First-principles data

Q: What does r2SCAN meta-GGA give for Nb1 Ru1 Sn1 [F-43m]?
A: The magnetization M is 0.00 μB/atom.

Task: estimate the r2SCAN meta-GGA result for Ba1 O7 Sr2 Zr2 [I4/mmm].
Answer: magnetization M 0.00 μB/atom

Task: estimate the r2SCAN meta-GGA result for Mn3 N1 Os1 [Pm-3m].
Answer: magnetization M 0.00 μB/atom

Task: estimate the r2SCAN meta-GGA result for Au7 Be1 [C2/m].
Answer: magnetization M 0.00 μB/atom

Q: What does HSE06+D3 give for beryllium dibromide [Pca2_1]?
A: The magnetization M is 0.00 μB/atom.

Task: estimate the r2SCAN meta-GGA result for Co2 Mn1 Sc1 Si2 [Pmn2_1].
Answer: magnetization M 0.68 μB/atom

Task: estimate the DFT (PBE) result for LiCu2PS4 [Pmn21].
Answer: magnetization M 0.00 μB/atom

Q: What does r2SCAN meta-GGA give for Ca1 Li1 Sr1 [I4mm]?
A: The magnetization M is 0.00 μB/atom.

Task: estimate the optB86b-vdW result for F5 I1 Pb3 [Amm2].
Answer: magnetization M 0.00 μB/atom

Q: What does r2SCAN meta-GGA give for H18 P4 Si9 [R3]?
A: The magnetization M is 0.00 μB/atom.

Task: estimate the r2SCAN+rVV10 result for As3 Rb1 Zn3 [Pm-3n].
Answer: magnetization M 0.00 μB/atom

Task: estimate the DFT (PBE) result for cubic antiperovskite Ca3SnO.
Answer: magnetization M 0.00 μB/atom

Q: What does r2SCAN meta-GGA give for Ga2 Mg5 Y2 [Amm2]?
A: The magnetization M is 0.00 μB/atom.

Task: estimate the r2SCAN+U result for F13 K3 Mg2 Ti2 [Immm].
Answer: magnetization M 0.00 μB/atom

Task: estimate the r2SCAN+rVV10 result for cesium trifluorostannate [R3m].
Answer: magnetization M 0.00 μB/atom

Q: What does r2SCAN+rVV10 give for LiMnP [P4/nmm]?
A: The magnetization M is 0.00 μB/atom.

Q: What does r2SCAN meta-GGA give for Cu1 In2 Li3 Zn2 [I-4m2]?
A: The magnetization M is 0.00 μB/atom.

Q: What does r2SCAN meta-GGA give for Cs1 Na3 O4 Si1 [P-1]?
A: The magnetization M is 0.00 μB/atom.

Task: estimate the r2SCAN meta-GGA result for Sc1 Sn1 Zn2 [P4/mmm].
Answer: magnetization M 0.00 μB/atom

Task: estimate the r2SCAN meta-GGA result for K3YF6 [P21/c].
Answer: magnetization M 0.00 μB/atom

Q: What does r2SCAN+rVV10 give for I1 S8 [P-1]?
A: The magnetization M is 0.00 μB/atom.

Task: estimate the r2SCAN+U+rVV10 result for Cl10 Cr3 Rb4 [I4/mmm] (remark: the magnetic order is undecided).
Answer: magnetization M 0.71 μB/atom

Q: What does r2SCAN meta-GGA give for RbBa2Nb3O10 [P1]?
A: The magnetization M is 0.00 μB/atom.

Task: estimate the r2SCAN meta-GGA result for Bi1 Na2 Tl1 [Fm-3m].
Answer: magnetization M 0.00 μB/atom